Simulation summary

[rVV10] ScTeI in Pmmn, two-dimensional (2D) nanosheet, 3 ML: conduction band minimum below the vacuum level = 4.66 eV
[PBEsol] Ti3NbPt12 in P4/mmm, neutral Ti vacancy (site 2 of 2), 32-atom host supercell: electronic density of states near the Fermi level (within about 0.4 eV) = 0.533 states/eV per atom
[r2SCAN] RhPtAl2 in Cmmm: cell parameter a = 5.747 Å, length of lattice vector b = 6.580 Å, lattice constant c = 2.921 Å
[SevenNet-l3i5 (machine-learned potential)] KBaHgSb in F-43m: average volume per atom = 38.2 Å³/atom
[r2SCAN] CdZn2S2Se in P63mc, (10-10) surface plane, 6.8 Å thick layer: valence band maximum below the vacuum level = 6.04 eV
[PBEsol] Y4ScSb5, thin (100)-oriented layer, thickness ≈ 14 Å, indexed as {310} in the underlying cubic cell, La substituted for the outermost Y: work function Φ = 3.67 eV
[TASK] Mg3V2O8 in R-3m, (0001) surface plane, 13.7 Å thick layer: valence band maximum below the vacuum level = 6.93 eV
[r2SCAN] Pd5Cu2Sb in I4/mmm, (100) surface plane, 6.1 Å thick layer: work function Φ = 4.70 eV